Calculated properties

formula & symmetry & case & method & ΔH$_{f}$ [eV per atom] \\
\hline
Y$_{2}$Zr$_{2}$N$_{3}$ & R$\bar{3}$m, #166 & - & r²SCAN & -1.62 \\
Y$_{3}$Th$_{2}$ & R$\bar{3}$m, #166 & - & optB86b-vdW & 0.02 \\
ScSI & Pmmn & - & r²SCAN+rVV10 & -1.88 \\
Tb$_{2}$Al & Pnma, #62 & - & r²SCAN & -0.35 \\
delafossite copper indium oxide & R$\bar{3}$m, #166 & - & r²SCAN & -1.33 \\
chalcopyrite MgSnSb$_{2}$ & - & - & r²SCAN+rVV10 & -0.19 \\
Mg$_{3}$HgTe$_{4}$ & P$\bar{4}$3m, #215 & - & HSEsol & -0.82 \\
Al2GeTe & I-42d & - & r²SCAN+rVV10 & -0.25 \\
CuInSeS & I212121 & - & r²SCAN & -0.60 \\
CaMg14VO16 & P4/mmm & - & r²SCAN+U & -2.96 \\
Hg$_{2}$SnGeAs$_{4}$ & I$\bar{4}$, #82 & - & r²SCAN+rVV10 & -0.01 \\
TlSb$_{3}$S$_{5}$ & P2$_{1}$/c, #14 & - & r²SCAN+rVV10 & -0.36 \\
Ag2HgSiTe2Se2 & Fmm2 & no spin & r²SCANh & -0.26 \\
InGaAl2O6 & C2/c & - & r²SCAN & -2.54 \\
KNdGeS$_{4}$ & P2$_{1}$, #4 & - & r²SCAN+rVV10 & -1.48 \\
Ti$_{4}$GeN$_{3}$ & P6$_{3}$/mmc, #194 & - & r²SCAN & -1.62 \\